At the HSE06 ΔSCF on r2SCAN+rVV10 geometries level, an F atom (bonded to Hf of the surface; F-surface Hf 2.01 Å) of reacted NF3 (split into NO (with O from the slab, with no bond to the surface) and 3 × F (on Hf)) on fluorine-terminated m-HfO2(001) with a bridging F density of 7.6 nm⁻² (coverage 0.95 per nm²) (remark: not checked against measurements; one of several forms of this termination; the surface is metastable, as it has a lower form; other products may be lower) shows a core-level F 1s binding-energy shift (relative to F bonded to N in gaseous NF3) of -5.15 eV.

According to r2SCAN ΔSCF on r2SCAN+rVV10 geometries, an F atom (bonded to C; one of 4 alike) of intact adsorbed hexafluoroacetylacetone (enol) on bare α-Al2O3(0001) (coverage 0.73 per nm²) (remark: not checked against measurements; at best metastable, as a reacted form is lower; a bond of the surface opens) has a core-level F 1s binding-energy shift (relative to F bonded to C in gaseous Hhfac, a weighted mean over 5 such atoms) of -0.33 eV, an initial-state part of the F 1s shift (relative to F bonded to C in gaseous Hhfac, a weighted mean over 5 such atoms) of 0.47 eV and a final-state (screening) part of the F 1s shift (relative to F bonded to C in gaseous Hhfac, a weighted mean over 5 such atoms) of -0.80 eV.

At the r2SCAN ΔSCF on r2SCAN+rVV10 geometries level, an F atom (in F2HN, which has no bond to the surface; bonded to N; one of 2 alike) of reacted NF3 (split into F2HN (with H from the slab, with no bond to the surface) and F (on Si)) on Si(110), with one H on each top Si atom (coverage 0.80 per nm²) (remark: not checked against measurements; other products may be lower; less sure, as electrons probably drifted into a level that the hole pulls down) shows a core-level F 1s binding-energy shift (relative to F bonded to N in gaseous NF3) of -2.55 eV and a final-state (screening) part of the F 1s shift (relative to F bonded to N in gaseous NF3) of -1.34 eV.

According to RPBE ΔSCF on r2SCAN+rVV10 geometries, an F atom (bonded to Ru of the surface; F-surface Ru 2.01 Å) of reacted ClF3 (split into ClF2 (on Ru) and F (on Ru)) on Ru(0001), with a full layer of H in fcc hollows (coverage 0.99 per nm²) (remark: not checked against measurements; other products may be lower) has a core-level F 1s binding-energy shift (relative to F bonded to Cl in gaseous ClF3, a mean over 3 such atoms, after adding the adsorbate-free surface's work function) of -6.19 eV.